Sn4PbSe5 (C2/m) by PET-MAD-S 1.6 (machine-learned potential) → mean atomic volume 28 Å³/atom